First-principles data

CHfSZr (P$\bar{6}$m2), P-for-S substitution (P$_{\mathrm{S}}$) (next to 6 Hf), substitution level 1/8
functional: DFT-r2SCAN
lattice constant a: 3.407 Å
lattice constant c: 12.11 Å
mean distance from the doped site to its 6 nearest neighbours: 2.645 Å
change in volume per atom: 0.176 %

calcium copper arsenide CaCuAs (P$\bar{6}$m2)
functional: DFT-r2SCAN
lattice constant a: 4.104 Å
lattice constant c: 4.144 Å
density: 4.905 g/cm³
mean distance to the nearest neighbour: 2.629 Å
shortest distance between two atoms: 2.369 Å

intermetallic Fe$_4$PtNi (Pmmm)
functional: DFT-PBEsol
lattice constant a: 2.621 Å
lattice constant b: 3.407 Å
lattice constant c: 8.042 Å
density: 11.04 g/cm³
mean distance to the nearest neighbour: 2.517 Å
shortest distance between two atoms: 2.496 Å

Al$_2$AsP (P$\bar{6}$m2)
functional: DFT-r2SCAN
lattice constant a: 3.667 Å
lattice constant c: 5.843 Å

Al$_4$Ba$_2$GeSi$_3$ (P$\bar{4}$m2)
functional: DFT-r2SCAN
lattice constant a: 4.717 Å
lattice constant c: 9.995 Å

A15 SnTa$_3$, Ir-for-Sn substitution (Ir$_{\mathrm{Sn}}$), substitution level 1/8
functional: DFT-r2SCAN
lattice constant a: 5.274 Å
mean distance from the doped site to its 12 nearest neighbours: 2.900 Å
change in volume per atom: -1.075 %

intermetallic Ir$_2$Rh (Immm)
functional: DFT-r2SCAN
lattice constant a: 2.709 Å
lattice constant b: 3.829 Å
lattice constant c: 8.109 Å

intermetallic MoIr$_3$ (P6$_3$/mmc), Ag-for-Ir substitution (Ag$_{\mathrm{Ir}}$), substitution level 1/18
functional: DFT-r2SCAN
lattice constant a: 5.513 Å
lattice constant c: 4.404 Å
mean distance from the doped site to its 12 nearest neighbours: 2.767 Å
change in volume per atom: 0.726 %

tausonite (STO), Au-for-Ti substitution (Au$_{\mathrm{Ti}}$), 12.5% Au substitution
functional: DFT-r2SCAN
lattice constant a: 3.932 Å
change in volume per atom: 1.425 %

InAlS2 (Pnma)
functional: r²SCAN+rVV10
lattice constant a: 7.889 Å
lattice constant b: 3.700 Å
lattice constant c: 13.00 Å
density: 3.604 g/cm³
mean distance to the nearest neighbour: 2.365 Å
mean distance from S to its nearest neighbour: 2.231 Å

Co2FeAl (Fm-3m), W substituting for Al, 1 in 8
functional: DFT-r2SCAN
lattice constant a: 5.696 Å
mean distance from the doped site to its 8 nearest neighbours: 2.459 Å
change in volume per atom: 1.958 %

Mo2Si5C7 (R3m), In substituting for Mo (site 2 of 2), 25% In
functional: DFT-r2SCAN
lattice constant a: 3.127 Å
lattice constant c: 55.78 Å
mean distance from the doped site to its 4 nearest neighbours: 2.198 Å
change in volume per atom: 2.034 %

tantalum niobium oxide TaNbO$_5$ (Cc)
functional: DFT-HSE06
lattice constant a: 8.275 Å
lattice constant b: 6.433 Å
lattice constant c: 7.790 Å

GaIn$_6$SeTe$_6$ (Cm)
functional: DFT-PBEsol
lattice constant a: 7.418 Å
lattice constant b: 4.283 Å
lattice constant c: 24.73 Å

intermetallic RuCo$_4$Ni (Amm2)
functional: DFT-PBEsol
lattice constant a: 4.010 Å
lattice constant b: 2.506 Å
lattice constant c: 13.01 Å
density: 10.05 g/cm³
mean distance to the nearest neighbour: 2.461 Å
shortest distance between two atoms: 2.446 Å

intermetallic Ca$_4$AuAg$_2$ (R$\bar{3}$m), Cd-for-Ag substitution (Cd$_{\mathrm{Ag}}$), substitution level 1/8
functional: DFT-r2SCAN
lattice constant a: 5.177 Å
lattice constant c: 25.41 Å
mean distance from the doped site to its 8 nearest neighbours: 3.216 Å
change in volume per atom: 0.816 %